{"compound": "Si(100)-2×1 fully covered by Cl-Si-Si-Cl dimers", "system": "one impact of a neutral 25 eV Ne atom, polar angle 0°, aim 0.1 Å from highest Si, trajectory clearing Cl at 1.9 Å above the top by 0.75 Å and Si at the top by 0.10 Å, T_slab = 0 K, depth origin at the host's highest atom, positive downward", "method": "r²SCAN molecular dynamics", "remark": "one trajectory, not a mean", "E_k(projectile) at t = 0.8 fs [eV]": 24.99, "E_k(projectile) at t = 5 fs [eV]": 24.86, "E_k(projectile) at t = 9.3 fs [eV]": 23.32, "E_k(projectile) at t = 13.9 fs [eV]": 14.60, "E_k(projectile) at t = 16.3 fs [eV]": 9.46, "E_k(projectile) at t = 20.5 fs [eV]": 8.60}